Crystal, Symmetry, Case, Method, Remark, top zone-centre optical mode [1/cm]
Sc2Te2Se, "Cc, no. 9", shear strain of +3% between the [010] and [001] directions, hybrid DFT (HSE06), without LO-TO splitting, 281
RbKSn2Sb2, P4mm, -, MACE-MPA-0 (machine-learned potential), without LO-TO splitting, 98
Cd3SnSe4, I-42m, +2% uniaxial strain along [100], MACE-MPA-0 (machine-learned potential), without LO-TO splitting, 152
WC-type ZrS, -, -, DFT (r2SCAN), without LO-TO splitting, 322
CrCuSe2, "R3m, no. 160", pressurized to 5 GPa, DFT (r2SCAN), without LO-TO splitting, 308
Sc2CaSe4, "I422, no. 97", at the lattice parameters of CaAl2Se4, DFT-PBEsol, without LO-TO splitting, 373
CdRb2F2I2, "I4/mmm, no. 139", "(001) biaxial strain, ε_∥ = -1.5%, ε_⊥ = 0", SOGGA, without LO-TO splitting, 250
Fe7Co2, "P-31m, no. 162", -, DFT (r2SCAN), "doubtful: the cells may be in different spin or electronic states, so their differences needn't come from the stated change; without LO-TO splitting", 308
TaF4, "I4/mmm, no. 139", ε_biax = -3% in the (001) plane, HSE06+D3(BJ), without LO-TO splitting, 660
ZnBaOTe, "P3m1, no. 156", -, DFT-PBEsol, without LO-TO splitting, 504
NaSr2O2Br, "R-3m, no. 166", -, DFT (r2SCAN), without LO-TO splitting, 461
CdSiBi2, I-42d, -, optPBE-vdW, without LO-TO splitting, 278